GeSi5C5Sn [P3m1], +1.6% biaxial strain in the (0001) plane, other dimensions held by r²SCAN (remark: doubtful) -> ΔE vs. the undeformed cell 8.348 meV atom⁻¹
tetragonal LuTi2Ga4 intermetallic [I4/mmm, No. 139] by DFT-LDA (remark: doubtful: it includes the strain energy of another functional's geometry) -> E_form -0.6 eV/atom
tetragonal AsGa2InP2 [I-4m2, No. 119] by GFN1-xTB (tight binding) (remark: without LO-TO splitting) -> top zone-centre optical mode 337 cm⁻¹
trigonal lanthanum platinum bismuth oxide LaPtBiO6 [P312, No. 149] by DFT-LDA -> static relative permittivity 15
rhombohedral BiGaGe [R-3m, No. 166] by PBEsol+D3(BJ) (remark: doubtful: it includes the strain energy of another functional's geometry) -> E_form 0.2 eV/atom
orthorhombic ordered Ca2In0.5Ga2.5Si [Imm2, No. 44] by GGA-PBEsol -> average volume per atom 22 A^3/atom
cubic CaHgNi4 intermetallic [F-43m, No. 216] by PET-OMat-S (machine-learned potential) (remark: without LO-TO splitting) -> top zone-centre optical mode 275 cm⁻¹
monoclinic GeMoSi3V [Cm, No. 8], biaxially strained by +1.5% in the (100) plane by r²SCAN+SOC -> average volume per atom 14 A^3/atom
SiBr3 [R-3] by r²SCANh -> theoretical bandgap 5.4 eV
monoclinic tin titanium telluride SnTi2Te6 [C2/m, No. 12] by HSE -> theoretical bandgap 0.0 eV
LiBiTi2O6 [Pmm2] by SCAN -> theoretical bandgap 3.2 eV
rhombohedral hafnium aluminum boride Hf3Al2B4 [R32, No. 155] by HSE -> electronic DOS in a window of about ±0.2 eV centered on the Fermi energy 0.113 states/eV per atom
hexagonal zirconium silicide ZrSi2 [P6/mmm, No. 191] by r²SCAN+rVV10 -> electronic DOS in a window of about ±0.2 eV centered on the Fermi energy 0.476 states/eV per atom, average Fermi velocity 7.964 10⁵ m/s, relative energy E_rel (reference: Cmcm structure) 366.6 meV atom⁻¹
monoclinic Ag2O6PV [C2/m, No. 12], biaxially strained by +2% in the (010) plane by r²SCAN -> mean clamped-ion dielectric constant 4.436, directionally averaged long-wavelength refractive index 2.106
AlB2-type ScB2 [P6/mmm], +3% uniaxial strain along [0001] by rVV10 -> electronic DOS in a window of about ±0.2 eV centered on the Fermi energy 0.334 states/eV per atom, average Fermi velocity 5.784 10⁵ m/s, ΔE vs. the undeformed cell 9.475 meV atom⁻¹, longitudinal stress in uniaxial tension (+) or compression (−) 9.758 GPa
orthorhombic lithium niobium sulfide LiNbS3 [Amm2, No. 38] by HSE -> theoretical bandgap 0.8 eV